crystal & space group & case & functional & remark & result \\
\hline
Au2GaScZn2 & P-3m1, no. 164 & (10-10) surface plane, 11.6 Å film & r2SCAN meta-GGA & - & mean NN distance 2.645 Å; height difference between the highest and lowest nuclei in the film 10.34 Å; closest atom–atom distance 2.561 Å \\
InTi3 & I4/mmm, no. 139 & (100) surface plane, 6.0 Å film & r2SCAN meta-GGA & - & mean NN distance 2.821 Å; height difference between the highest and lowest nuclei in the film 4.217 Å; closest atom–atom distance 2.773 Å \\
Sr3Au2Sn & P4/mmm & (101) surface, 7.2 Å film & r2SCAN meta-GGA & - & mean NN distance 3.105 Å; height difference between the highest and lowest nuclei in the film 6.301 Å; closest atom–atom distance 2.919 Å \\
KSe2Tl & I4/mcm, no. 140 & (101) surface plane, 13.2 Å film & HSE06 hybrid DFT & - & mean NN distance 2.808 Å; height difference between the highest and lowest nuclei in the film 11.97 Å; closest atom–atom distance 2.474 Å \\
Mn2Fe3Al3 & Immm & (010) surface, 5.9 Å film & DFT (PBEsol) & doubtful & mean NN distance 2.361 Å; height difference between the highest and lowest nuclei in the film 4.216 Å; closest atom–atom distance 2.250 Å \\
BiLa2N & P4/nmm, no. 129 & (100) surface plane, 9.5 Å film & r2SCAN meta-GGA & - & mean NN distance 2.530 Å; height difference between the highest and lowest nuclei in the film 7.495 Å; closest atom–atom distance 2.194 Å \\
bct tin & I4/mmm, no. 139 & (101) surface plane, 12.8 Å film & r2SCAN meta-GGA & - & mean NN distance 3.196 Å; height difference between the highest and lowest nuclei in the film 10.11 Å; closest atom–atom distance 3.175 Å \\
Cu2GaLa2 & P4/mbm, no. 127 & (101) surface plane, 3.5 Å film & r2SCAN meta-GGA & - & mean NN distance 2.657 Å; height difference between the highest and lowest nuclei in the film 2.893 Å; closest atom–atom distance 2.466 Å \\
WRuCu2Al6 & Amm2 & (010) surface, 4.3 Å film & r2SCAN meta-GGA & - & mean NN distance 2.509 Å; height difference between the highest and lowest nuclei in the film 3.349 Å; closest atom–atom distance 2.421 Å \\
Pt3Ru2 & R-3m, no. 166 & (10-11) surface plane, 4.7 Å film & r2SCAN meta-GGA & - & mean NN distance 2.576 Å; height difference between the highest and lowest nuclei in the film 3.195 Å; closest atom–atom distance 2.529 Å \\
FePtSc2 & - & film, in (110) orientation,, about 11 Å thick, with Co for the outermost Fe & DFT (PBEsol) & - & mean NN distance 2.636 Å; thickness d from the bottommost to the topmost atom 9.040 Å; distance from a substituted site to the nearest host atom in the film 2.482 Å \\
Cd2Mg2Se3Te & R3m, no. 160 & (11-20) surface plane, 6.5 Å film & HSE06 hybrid DFT & - & mean NN distance 2.582 Å; height difference between the highest and lowest nuclei in the film 5.096 Å; closest atom–atom distance 2.511 Å \\